Computed values

formula & system & functional & remark & result \\
\hline
amorphous InGaZnO4 (cooled at 3 K/ps) & O atom (neighbours Zn at 1.93 Å (which has 4 O), Zn at 1.95 Å (4 O), In at 2.09 Å (4 O); 2.31 Å from the defect) at an O vacancy (charge +1; the missing O was bonded to 1 In, 1 Ga and 2 Zn; nearest metals Zn at 1.9 Å, Ga at 2.0 Å, In at 2.5 Å, Zn at 2.9 Å and Ga at 3.7 Å) & LAK on r2SCAN geometries & not checked against measurements; a learned potential made the glass; this form is never the stable one in HSE06 & contact hyperfine parameter for O-17 -37.9 MHz; principal value of A(¹⁷O) with the smallest magnitude -27.4 MHz; intermediate-magnitude ¹⁷O A-tensor principal component -27.5 MHz; oxygen-17 principal hyperfine parameter A of largest magnitude -58.7 MHz \\
Si3N4-on-silicon system with (111) substrate orientation & Si atom (bonded to 1 H at 1.48 Å and 3 N at 1.70 to 1.74 Å; 5.1 Å into the amorphous Si3N4 from the interface) in a stack & HSE06 ΔSCF & atoms' shifts narrowly missed their lab check; one small model of the interface; the frozen core made Si's shifts 12% too large in test molecules; includes this model's interface dipole & Si 2p CLS vs. mean BE inside the Si 1.97 eV \\
gas-phase dissociative ionization e⁻ + SiH2(NCMe) → SiH2 + MeCN⁺ + 2 e⁻ & NCMe: acetonitrile & ωB97M-V//ωB97X-D3(BJ) & not checked against measurements & 0 K thermochemical threshold energy 12.71 eV \\
a-Ta2O5 with a surface OH coverage of 4.7 per nm² & reaction O-H* + MoO2Cl2 → O-MoOCl2(OH)* at a full inhibitor layer of aniline (bound by aniline + OH* → C6H6N* + H2O; 3.9 per nm²), less one molecule per cell,, 1.27 nm² of surface per supercell & optB88-vdW//r2SCAN+rVV10 & not checked against measurements; one patch of a glass that a learned potential made; the slab has a lower form & adsorbed-product state energy with respect to the isolated reactants -0.83 eV \\